Y4SnTe4 (C2/m, #12) by r2SCAN+rVV10 → elastic constant (C11) 68.5 GPa, elastic constant (C12) 29.7 GPa, elastic constant (C13) 19.9 GPa, elastic constant (C22) 83.0 GPa, elastic constant (C23) 14.8 GPa, elastic constant (C33) 97.7 GPa